{"formula": "Ta3Sb(PO4)6", "sg": "R3", "xc": "DFT (r2SCAN)", "bulk over shear modulus": 1.78, "longitudinal sound speed [km/s]": 4.84, "transverse sound speed [km/s]": 2.74, "mean sound speed [km/s]": 3.05, "Debye temperature [K]": 373, "minimum lattice thermal conductivity [W/(m K)]": 0.97}
{"formula": "SrPd2F11", "sg": "I4/mcm", "xc": "DFT (r2SCAN)", "bulk over shear modulus": 2.25, "longitudinal sound speed [km/s]": 4.44, "transverse sound speed [km/s]": 2.35, "mean sound speed [km/s]": 2.62, "Debye temperature [K]": 316, "minimum lattice thermal conductivity [W/(m K)]": 0.83}
{"formula": "Zn4CoTi5", "sg": "P4/mmm, no. 123", "xc": "DFT (r2SCAN)", "remark": "metallic, and in good metals electrons carry most of the heat", "bulk over shear modulus": 2.25, "longitudinal sound speed [km/s]": 5.60, "transverse sound speed [km/s]": 2.96, "mean sound speed [km/s]": 3.31, "Debye temperature [K]": 399, "minimum lattice thermal conductivity [W/(m K)]": 1.1}
{"formula": "Y3ScSn2C", "sg": "Immm", "xc": "DFT (r2SCAN)", "remark": "metallic, and in good metals electrons carry most of the heat", "bulk over shear modulus": 1.51, "longitudinal sound speed [km/s]": 5.15, "transverse sound speed [km/s]": 3.05, "mean sound speed [km/s]": 3.38, "Debye temperature [K]": 346, "minimum lattice thermal conductivity [W/(m K)]": 0.74}
{"formula": "Hf3Ba2O8", "sg": "C2/m, no. 12", "xc": "DFT (r2SCAN)", "bulk over shear modulus": 2.64, "longitudinal sound speed [km/s]": 4.80, "transverse sound speed [km/s]": 2.41, "mean sound speed [km/s]": 2.70, "Debye temperature [K]": 316, "minimum lattice thermal conductivity [W/(m K)]": 0.83}
{"formula": "SnIn2Ir", "sg": "Cmcm, no. 63", "xc": "DFT (r2SCAN)", "remark": "metallic, and in good metals electrons carry most of the heat", "bulk over shear modulus": 2.84, "longitudinal sound speed [km/s]": 3.73, "transverse sound speed [km/s]": 1.83, "mean sound speed [km/s]": 2.05, "Debye temperature [K]": 221, "minimum lattice thermal conductivity [W/(m K)]": 0.54}
{"formula": "In2ZnTe3Se", "sg": "P1, no. 1", "xc": "r²SCAN+rVV10", "bulk over shear modulus": 1.83, "longitudinal sound speed [km/s]": 3.16, "transverse sound speed [km/s]": 1.78, "mean sound speed [km/s]": 1.98, "Debye temperature [K]": 186, "minimum lattice thermal conductivity [W/(m K)]": 0.37}
{"formula": "Sc2Rh4Pt2B", "sg": "I4/mmm", "xc": "DFT (r2SCAN)", "remark": "metallic, and in good metals electrons carry most of the heat", "bulk over shear modulus": 2.31, "longitudinal sound speed [km/s]": 5.44, "transverse sound speed [km/s]": 2.85, "mean sound speed [km/s]": 3.19, "Debye temperature [K]": 391, "minimum lattice thermal conductivity [W/(m K)]": 1.1}